DFT results

According to r²SCAN, an O vacancy near the interface of a SiO₂ layer on the polar faces of Al₀.₂₅Ga₀.₇₅N (a-SiO₂/Al₀.₂₅Ga₀.₇₅N(0001̄) N-face, interface 2, 1.4 Å into the a-SiO₂, site bonded to 2 Si) (remark: one site in one model; a metastable level in HSE06; not converged with the cell's size; the same calculation in HSE06 missed its lab check) has a +2/+1 trap level above the Al₀.₂₅Ga₀.₇₅N valence band edge of 1.94 eV.

According to TASK, a near-interface Ga dangling bond (3 × N back bonds) with OH added, Si₃N₄ on polar Al₀.₂₅Ga₀.₇₅N faces (in Al₀.₂₅Ga₀.₇₅N, 0.6 Å from the metal-polar Al₀.₂₅Ga₀.₇₅N(0001)/Si₃N₄ interface (no. 1)) (remark: one site in one model; a metastable level in HSE06; the glass itself may hold the carrier; a lower structure may be missing; the passivant also bonds to other atoms; the carrier is trapped on other atoms nearby; its depth differs with its charge; the same calculation in HSE06 missed its lab check) has a +2/+1 trap level above the Al₀.₂₅Ga₀.₇₅N valence band edge of 0.28 eV, a +2/0 trap level above the Al₀.₂₅Ga₀.₇₅N valence band edge of 0.28 eV and a +1/0 trap level above the Al₀.₂₅Ga₀.₇₅N valence band edge of 0.28 eV.

According to r²SCAN, an N vacancy near the interface of Al2O3 on Al0.25Ga0.75N(0001) (6.1 Å into the Al0.25Ga0.75N from interface 2, the N face, (000-1), of Al0.25Ga0.75N against Al2O3, at a site bonded to 4 Ga) (remark: one site in one model; a metastable level in HSE06; not converged with the cell's size; the same calculation in HSE06 missed its lab check) has a +3/+2 trap level above the Al₀.₂₅Ga₀.₇₅N valence band edge of 0.39 eV.